When HgInAsSe (No. 160) ([11̄00], [112̄0] shear strain component = +3.38%) is calculated with r²SCAN, the strain energy Es is 2.413 meV atom⁻¹ and the shear stress τ is 0.799 GPa.

When TaWCo₆ (No. 25) (biaxial ε∥ = +1%, (001) plane) is calculated with PET-OMat-S (machine-learned potential), the strain energy Es is 3.107 meV atom⁻¹ and the mean in-plane stress σ∥ (positive = tensile) is 4.139 GPa.

We ran rev-vdW-DF2 on Zr3PtS6Se2 (P3m1) (-3% biaxial strain in the (0001) plane) and found that its strain energy Es is 21.42 meV atom⁻¹ and its mean in-plane stress σ∥ (positive = tensile) is -5.122 GPa.

We ran GGA-PBEsol on PbCd3SeTe3 (Pmm2) (+1% biaxial strain in the (001) plane, other dimensions held) and found that its strain energy Es is 1.408 meV atom⁻¹ and its mean in-plane stress σ∥ (positive = tensile) is 0.763 GPa.

We ran PET-OMAD-S (machine-learned potential) on Sr₄Pd₈Bi₃Sb (No. 42) (biaxial ε∥ = -3%, (010) plane) and found that its strain energy Es is 13.65 meV atom⁻¹ and its mean in-plane stress σ∥ (positive = tensile) is -3.104 GPa.

We ran PET-OMAD-S (machine-learned potential) on Sc₂Pd₂Pb (No. 127) (biaxial ε∥ = +1.5%, (110) plane) and found that its strain energy Es is 3.467 meV atom⁻¹ and its mean in-plane stress σ∥ (positive = tensile) is 1.915 GPa.

When WIr₅ (No. 38) (biaxial ε∥ = +1.2%, (100) plane) is calculated with PET-MAD-S 1.6 (machine-learned potential), the strain energy Es is 7.499 meV atom⁻¹ and the mean in-plane stress σ∥ (positive = tensile) is 6.678 GPa.

When Y₂ScAlO₆ (No. 148) (uniaxial strain ∥ [0001]: +1.6%) is calculated with LDA, the strain energy Es is 2.123 meV atom⁻¹ and the stress along the uniaxial loading direction (positive for tension) is 3.864 GPa.